First-principles data

HSE run on Ag2Ga2STe3 (P1), P1 order with 58% unlike pairs (remark: doubtful: it includes the strain energy of another functional's geometry) finished: energy difference ΔE with respect to the C2 ordered configuration = 57.05 meV/atom
GGA-PBEsol run on Co1 Ni2 (P-3m1) finished: heat of formation = 0.00 eV/atom
r²SCAN run on B3 Cr5 (I4/mcm), biaxially strained by -0.75% in the (001) plane finished: unit-cell parameter a = 5.369 Å, lattice parameter c = 9.911 Å, calculated density = 6.797 g/cm^3, nearest-neighbor distance averaged over all atoms = 2.068 Å, minimum first-shell distance around B = 1.794 Å, first-shell B bond distance (max.) = 2.478 Å; vs experiment: unstrained B3 Cr5 (B3 Cr5 type, I4/mcm): a = 5.46 Å
r²SCAN run on Hg1 Lu1 Sn2 (P4/nmm), at the lattice parameters of LuGaSn2 finished: computed band gap Eg = 0.00 eV
PET-MAD-S 1.6 (machine-learned potential) run on Cu6 Ta7 (R-3m), biaxially strained by +1.5% in the (0001) plane finished: strain energy per atom = 7.411 meV/atom, avg. in-plane stress (+ = tension) = 5.099 GPa
r²SCAN run on Cu1 Ni1 (Pm-3m) finished: net spin moment = 0.12 μB per atom
rMGGAC run on L21 NbCo2Sn finished: net spin moment = 0.75 μB per atom; vs experiment: saturation moment per atom = 0.172 μB
GGA-PBEsol run on Mn1 Rh4 Zr5 (P4/mmm) finished: average volume per atom = 16.9 Å^3/atom
GGA-PBEsol run on Co4 Mn3 Pd1 (P-4m2) (remark: doubtful: two programs disagree under PBEsol) finished: DOS near EF (about ±0.2 eV) = 1.059 states/eV per atom, spin polarization near the Fermi level = -44.96 %
EAM (force field) run on Ag1 Al5 Cu1 Pt1 (P4mm) (remark: doubtful: it relaxed to a cell whose proportions differ from the given one's by over 8%) finished: average volume per atom = 15.7 Å^3/atom
PET-OMat-S (machine-learned potential) run on Br1 Cl2 I1 Pt1 Rb2 (Amm2) finished: average volume per atom = 38.2 Å^3/atom
r²SCAN run on Al2 C2 Ta1 (Immm), 3 GPa finished: first-shell Ta bond distance (max.) = 2.175 Å, volume change = -1.507 %
r²SCAN+rVV10 run on Mn2GeCl6 (C2/m), spins up-up-down-down finished: max. atomic spin moment ms = 4.437 μB, relative total energy (ferromagnetic start = 0) = -1.992 meV per Mn atom
r²SCAN run on Co1 Ru1 Si4 (R-3m), 5 GPa finished: DOS near EF (about ±0.4 eV) = 0.358 states/eV per atom
GGA-PBEsol run on Au1 K3 O2 Rb2 Te1 (P-4m2) (remark: doubtful) finished: harmonic mean of the directional hole effective masses = 1.852 m0
TPSS run on Ru2Si (Fm-3m) finished: computed band gap Eg = 0.00 eV